Crystal	Symmetry	Method	Band center of the strongest IR absorption [cm-1]	Integrated IR intensity (strongest peak) [km/mol]	sum of infrared (IR) band intensities [km/mol]	Highest polar LO phonon frequency [cm-1]
Ca₂In₂S₅	P3̄m1	r²SCAN+rVV10 and r²SCAN	239	1908	3228	421
CrMnO₆Y₂	P2₁/c	r²SCAN+U and HSE06	457	1419	8991	712
Ba₂Cu₃F₁₂	P1̄	PBEsol+U	485	436	3270	542
MnFe(PO4)2	Pmn21	r²SCAN+U and HSE06	1029	1433	12051	1226
Ag₂AlF₅	Immm	r²SCAN	590	549	2110	682
CrLaO₆W	P3̄1c	r²SCAN+U and HSE06	430	4096	10488	743
AsCd₂Cl₂	P2₁/c	r²SCAN+rVV10 and r²SCAN	172	96.7	738	279
Ag2FeSnS4	I-42m	r²SCAN and PBEsol+U	315	639	1472	334
AlIrRuTi	F4̄3m	r²SCAN	262	3481	4119	347
CaO₄Sc₂	Fd3̄m	r²SCAN	283	5018	6563	672
Cs2Te5	Cmcm	r²SCAN+rVV10 and r²SCAN	77	344	843	172
Mn2FeGaO6	P1	r²SCAN+U and HSE06	470	1171	8878	727